Calculated properties

Calculations on MAB phase Mn2AlB2 (space group Cmmm) with r2SCAN yield an interband ε2 (3 eV) of 13 and an interband ε2 (5 eV) of 9.1.
With r2SCAN, we obtain for Co4GaTi (space group F-43m) a colour CIELAB (L*) of 81, a colour CIELAB (a*) of 3, a colour CIELAB (b*) of 2 and a colour CIELAB (C*) of 3.
Calculations on Cl6ReSr (space group R-3) with r2SCAN+rVV10 shifted to the HSE06 gap yield a refractive index at long wavelengths of 1.92, an electronic permittivity of 3.69, a refractive index at 589 nm of 1.99, a birefringence at long wavelengths of 0.006, a birefringence at 589 nm of 0.013 and a Abbe number of 17.
With r2SCAN, we obtain for Sr2Rh3CuSb4 (space group P-4m2) a volume of 22 Å³ per atom.